Simulation summary

Ag1 Li3 Se2 (space group Ibam)
functional: r²SCAN
density-of-states mass of conduction electrons: 0.77 m_0
conduction-band effective DOS at 300 K: 1.7e+19 per cm³
E_CB2 − E_CB1: 0.05 eV
effective mass of a hole (m*h): 0.72 m_0
hole density-of-states effective mass: 0.83 m_0
hole effective density of states (Nv) at 300 K: 1.9e+19 per cm³

YbZn2As2 (space group P-3m1)
functional: r²SCAN
Bader partial charge averaged over Yb sites: 1.45 e
Bader partial charge averaged over Zn sites: 0.55 e
Bader partial charge averaged over As sites: -1.27 e

Cr1 Mo5 W4 (space group P4/mmm)
functional: r²SCAN
E_f: 0.06 eV/atom

Cs2Pt3Se4 (space group Fmmm)
functional: r²SCAN+rVV10
conduction-band effective mass: 1.00 m_0

BiB2O4(OH) (space group P31)
functional: r²SCAN shifted to the HSE06 gap + SOC
absorption threshold for vertical transitions at α = 1 μm⁻¹: 4.36 eV
calculated absorption onset relative to the band gap: 0.04 eV
absorption threshold for vertical transitions at α = 10 μm⁻¹: 4.76 eV
absorption coefficient at 589 nm from direct transitions: 0.00 per μm
ideal solar cell efficiency for a 0.5 μm thick absorber with direct absorption only: 0.0 %

Ra2AcIrO6 (space group C2/m)
functional: r²SCAN
Ir spin moment magnitude (with SOC): 0.79 Bohr magnetons
net spin moment with SOC: 1.78 μB per formula unit

C4H9Br2NO2Pb2 (space group P-1)
functional: r²SCAN shifted to the HSE06 gap + SOC
absorption threshold for vertical transitions at α = 1 μm⁻¹: 3.71 eV
calculated absorption onset relative to the band gap: 0.10 eV
absorption threshold for vertical transitions at α = 10 μm⁻¹: 3.87 eV
absorption coefficient at 589 nm from direct transitions: 0.00 per μm
ideal solar cell efficiency for a 0.5 μm thick absorber with direct absorption only: 0.5 %

Li2CeBr6 (space group P-31m)
functional: r²SCAN+rVV10
average QTAIM atomic volume of Li: 3.9 Å3
average QTAIM atomic volume of Ce: 18.5 Å3
average QTAIM atomic volume of Br: 37.9 Å3

Cs1 Np1 Ru1 S3 (space group P21/m)
functional: r²SCAN+rVV10
calculated E_gap with SO coupling: 0.00 eV

Hf1 Ir1 Zn1 (space group Cmcm)
functional: r²SCAN
avg. Im ε_inter for λ from 800 to 2500 nm: 21

Pd8 Sn1 Te2 (space group C2/m)
functional: r²SCAN
ε1 at 633 nm: -8.3
dielectric loss factor ε″ at 633 nm wavelength: 19

F6 Np1 Pb1 (space group Fm-3m)
functional: r²SCAN+U
distance to the convex hull: 74 meV/atom
crystallographic density Dx: 4.69 g/cc

Au4 Ba2 Bi1 Sn3 (space group P-4m2)
functional: r²SCAN
CIELAB lightness: 77
color coordinate a*: 2
b* value: 1
chroma C*: 2

C8H16CoO12 (space group P-1)
functional: r²SCAN+U+rVV10
shear modulus: 8.9 GPa
Young's modulus: 23.8 GPa
Poisson ratio: 0.33
crystallographic density Dx: 1.85 g/cc
B: 20.7 GPa
elastic anisotropy index Aᵁ: 3.0

Ag1 Cl6 Hg2 Na1 (space group C2/c)
functional: r²SCAN+rVV10
sodium electric field gradient (Vzz): -0.42 ×10²¹ V/m²
Na quadrupolar asymmetry parameter ηQ: 0.70
magnitude of the Na quadrupole coupling constant: 1.06 MHz
highest nuclear quadrupole resonance frequency of sodium: 0.574 MHz
silver electric field gradient (Vzz): 3.79 ×10²¹ V/m²
Ag quadrupolar asymmetry parameter ηQ: 0.47

Y2NiRh (space group P21/m)
functional: r²SCAN
average QTAIM atomic volume of Y: 16.3 Å3
average QTAIM atomic volume of Ni: 22.3 Å3
average QTAIM atomic volume of Rh: 27.8 Å3

La7Os4C9 (space group C2/m)
functional: r²SCAN
E_f: -0.40 eV/atom

Ni1 Pt12 Zn3 (space group P4/mmm)
functional: r²SCAN
N(EF) with SOC: 0.93 per eV per atom
E_coh with spin-orbit coupling: 4.70 eV/atom

Ag1 F4 In1 (space group P21/c)
functional: r²SCAN
bulk elastic modulus: 51 GPa

Au4 Ca1 Cu1 (space group C2/m)
functional: r²SCAN
N(EF) with SOC: 0.26 per eV per atom

B2 Ir1 La2 N2 Ni1 (space group P-4m2)
functional: r²SCAN
ρλ along the worst axis: 19.6 ×10⁻¹⁶ Ω m²

Al9 Ca3 Ga2 (space group Immm)
functional: r²SCAN
interband contribution to ε2 at 0.5 eV: 94
interband contribution to ε2 at 0.75 eV: 52
interband contribution to ε2 at 1 eV: 47
interband contribution to ε2 at 1.25 eV: 33
interband contribution to ε2 at 1.5 eV: 33
interband contribution to ε2 at 2 eV: 30

Ca1 Ni2 Si3 (space group C2/m)
functional: r²SCAN
ρλ along the worst axis: 66.4 ×10⁻¹⁶ Ω m²

Bi1 Cl6 In2 K1 (space group R3)
functional: r²SCAN+rVV10 shifted to the HSE06 gap
long-wavelength limit of the optical refractive index n∞: 1.99
high-frequency dielectric constant: 3.97
refractive index at a wavelength of 589 nm: 2.07
Δn (long-wavelength limit): 0.013
birefringence at 589 nm: 0.011
Abbe's number: 17